clean GaN(0001̄) surface with gallium adatoms in a (2×2) arrangement, neutral In atom on Ga's site, surface supercell of 1.05 nm²; r²SCAN+rVV10 (remark: this method missed its lab check); segregation energy from the sixth atomic layer to an adatom's place (negative if favourable): -1.07 eV; segregation energy from the sixth atomic layer to the second atomic layer, negative if favourable: -1.12 eV; ΔE_seg (L6 → L4), <0 favourable: -0.05 eV
P63mc ZnO containing 1.2×10²¹ cm⁻³ of Ti_Zn substitutional defects (2.78% of Zn sites), periodic dopants in the neutral charge state, lattice vectors of the r2SCAN-relaxed undoped host, spin-orbit effects omitted; LAK on r²SCAN geometries (remark: the same calculation in HSE06 missed its lab check); Fermi level with the valence band maximum set to zero: 3.028 eV; absorption-edge blueshift: 1.775 eV; optical (conductivity) effective mass of electrons: 0.595 m₀; unscreened Drude plasma energy: 2.33 eV
CoSi₂ [Fm3̄m], substitutional W on the Si site (WSi); RPBE (remark: not checked against measurements); defect formation energy relative to the lowest-energy W site at the Co-rich limit where a native defect becomes spontaneous: 0.00 eV; defect formation energy relative to the lowest-energy W site at the Si-rich limit where a native defect becomes spontaneous: 0.31 eV; formation energy relative to the most stable W site, at the midpoint of the chemical potential range: 0.08 eV
MgO [Fm-3m], Cd on Mg's site; r2SCAN (remark: this charge state isn't settled); minimum Cd–O interatomic distance in charge state +2: 2.17 Å; displacement of Cd from the lattice site in charge state +2: 0.00 Å
GaSb [F4̄3m], substitutional Fe on the Ga sublattice at an anti-phase boundary on (110), net charge 0 e; HSE06 on r²SCAN geometries (remark: not checked against measurements; an electronic state is unsure); segregation energy at the site closest to the fault plane (negative = bound): 0.075 eV; ΔE_seg (most favorable site near the fault, negative = segregation favored): -0.080 eV
amorphous InGaZnO4 (cooled at 3 K/ps), O atom (bonded to 2 In and 1 Ga; 3.52 Å from the defect) at interstitial H (charge +1; as a hydroxyl; nearest metals Zn at 2.6 Å, Ga at 2.6 Å, Zn at 2.7 Å, In at 2.8 Å and In at 3.2 Å); r2SCAN (remark: not checked against measurements; a learned potential made the glass; includes a lasting rearrangement of the glass; without the cell's charged background, about 0.2 eV higher per unit of positive charge; with the core hole its sign may differ); O 1s binding energy shift in the initial-state approximation, relative to the O mean in the pristine film: 0.01 eV; O 1s binding energy shift in the initial-state approximation, relative to the same atom without the defect: -0.03 eV
Cl-terminated (1̄11) surface of monoclinic HfO₂ with 9.2 Cl atoms per nm², ligand transfer Cl* + CH3COOH → CH3COO* + HCl, which hands CH3COO to a top Hf atom (originally bonded to 4 O and 3 Cl), cell area 1.31 nm²; transition-state theory on HSE06-D3(BJ)//r²SCAN+rVV10 (remark: r2SCAN+rVV10 missed its lab check on barriers; includes the strain of a crowded layer); log10 of the gas-surface reaction rate per open site in s⁻¹ at 1 Torr and 150 °C, gas phase as the initial state: -8.1; log10 of the gas-surface reaction rate per open site in s⁻¹ at 1 Torr and 250 °C, gas phase as the initial state: -6.5; log10 of the gas-surface reaction rate per open site in s⁻¹ at 1 Torr and 350 °C, gas phase as the initial state: -5.5; log10 of the rate constant (s⁻¹) from the adsorbed state at 150 °C: -2.4; log10 of the rate constant (s⁻¹) from the adsorbed state at 250 °C: 0.4; log10 of the rate constant (s⁻¹) from the adsorbed state at 350 °C: 2.3
the reaction Mo(CH2CHCH2)* + O* → Mo(CH2CHCH)* + OH* on Mo(110); RPBE//rev-vdW-DF2; activation energy relative to the separately adsorbed reactants: 1.27 eV
wurtzite-type AlN with scandium substituted on 27.1% of the cation sites, film orientation (0001), +1% biaxial strain, Al₃₅Sc₁₃N₄₈ simulation cell, one quasi-random structure; r²SCAN+rVV10; density ρ: 3.341 g/cm^3; effective polar phonon frequency perpendicular to c: 613 cm-1; effective frequency of polar phonons polarized along c: 496 cm-1
gas-phase dissociation ZrCl4(thf) → ZrCl4 + THF, thf: tetrahydrofuran; B2GP-PLYP-D3(BJ)//ωB97X-D3(BJ) (remark: not checked against measurements); ΔE_diss(0 K): 1.03 eV
gas-phase reaction Cu(acac)(OH2) → Cu(acac) + H2O, acac: acetylacetonato; ωB97M-V//PBE0-D3(BJ) (remark: this method missed its lab check); BDE_298: 65.9 kJ/mol; Gibbs free energy of reaction at 298 K and 1 bar: 29 kJ/mol; Gibbs free energy of reaction at 500 K and 1 bar: 2 kJ/mol; Gibbs free energy of reaction at 700 K and 1 bar: -23 kJ/mol
a-SiO₂ with 4.1 F atoms/nm², etch step (*O)SiF3 + HF(g) + HF(g) → *OH + HF(g) + SiF4(g) (HF breaking the last Si-O back bond, with a second HF as the proton's relay; once the site has reacted with 1 HF), Si center with bond distances of 1.56, 1.57 and 1.57 Å to F and 1.61 Å to O before reaction, 1.61 Å bond cleaved, 1.45 nm² simulation cell; RPBE//r²SCAN+rVV10 (remark: r2SCAN+rVV10 missed its lab check on barriers; one patch of a glass that a learned potential made; one site of one small amorphous model; the surface is metastable, as it has a lower form); Ea (from the adsorbed state): 0.72 eV; ΔE‡ measured from the separated reactants: 0.81 eV; ΔE‡_rev (adsorbed products → TS): 1.19 eV; overall energy barrier (largest increase from any state to a subsequent one, including desorption): 0.81 eV